Simulation summary

At the rev-vdW-DF2 level, the reaction Ti(C2H5)CpCl2* + H* → TiCpCl2* + C2H6* on Al-terminated γ-TiAl(110) (remark: this method missed its lab check; the barrier may be far too high, as the path may not begin at the reactant's lowest pose) shows an activation barrier from reactants adsorbed at infinite separation of 1.36 eV. At the optB88-vdW//rev-vdW-DF2 level, MoO(NH2)Cl_ads + H_ads → MoO(NH2)_ads + HCl_ads on Mo2N(001) (β phase, Mo/N-terminated) (remark: the same calculation in rev-vdW-DF2 missed its lab check; only an estimate, as no saddle converged) shows an activation barrier from reactants adsorbed at infinite separation of 3.33 eV. According to optB88-vdW//rev-vdW-DF2, the reaction TiCl4* + Si* → TiCl3* + SiCl* on Si-terminated C49-TiSi2(021) (axes a < c < b) (remark: the same calculation in rev-vdW-DF2 missed its lab check; the barrier may be too low, as DFT didn't follow the whole path; DFT didn't follow the whole path) has an activation barrier from reactants adsorbed at infinite separation of 0.39 eV. According to RPBE//rev-vdW-DF2, the elementary step MoO2Cl2* + H* ⟶ MoO2Cl* + HCl* on H-precovered Mo(110) at 10.7 H per nm² (1.12 nm² cell) (remark: the layer rearranges into a higher form than its reference, and a lower one may exist; it may split as it lands; only an estimate, as no saddle converged) has an activation barrier from reactants adsorbed at infinite separation of 1.69 eV.